{"compound": "TiTe3 (titanium tritelluride)", "space_group": "P4/mmm, #123", "system": "in the SnTe3 lattice", "method": "HSE12s", "remark": "doubtful", "total magnetic moment per atom [Bohr magnetons per atom]": 0.3}